Calculated properties

crystal, system, theory, remark, "ΔEa,app (covered − clean), with gas-phase reference states [eV]"
reaction Ir(MeCp)(cod)* → Ir(cod)* + (MeCp)* on Ir(111) precovered with 3.7 NH per nm², "1.61 nm² cell, cod: 1,5-cyclooctadiene", optB88-vdW//rev-vdW-DF2, "the same calculation in rev-vdW-DF2 missed its lab check on clean surfaces' barriers; the layer has a lower arrangement that the search missed; the barrier may be too high, as the path starts above the reactants' lowest state; the search may have missed a lower arrangement of the layer; the saddle is mainly another motion than the bond's breaking; it binds differently on the clean surface; the clean surface's value is doubtful", 0.77
the reaction Mo((CH3)3CN)2Cl2* + B* → Mo((CH3)3CN)2Cl* + BCl* on Mo(110) precovered with 24.0 B per nm², 1.75 nm² cell, r2SCAN+rVV10//rev-vdW-DF2, "the same calculation in rev-vdW-DF2 missed its lab check on clean surfaces' barriers; the barrier may be far too high, as the path may not begin at the reactant's lowest pose; the search may have missed a lower arrangement of the layer; the clean surface was searched harder than the layer; the clean surface's cell may differ in width", 3.62